DFT results

Within PBEsol, O substituting for P in CaCu4P2 in R-3m (1 in 8) is found to have a substitutional energy of -0.9 eV.

Y6AsS5 in C2/m was studied in vdW-DF2, where its calculated energy band gap equals 0.0 eV.

Within r²SCAN, a Nb_Sb^{0} center in Ga2Nb5Sb in I4/mcm (32-atom simulation cell, with respect to the elemental phases) is found to have an energy of formation of 2.7 eV.

Within r²SCAN, a (001) slab of Mo6W in I4/mmm (film thickness 11.0 Å) is found to have a near-Fermi-level density of states (DOS, window half-width ≈ 0.2 eV) of 0.838 states/eV per atom.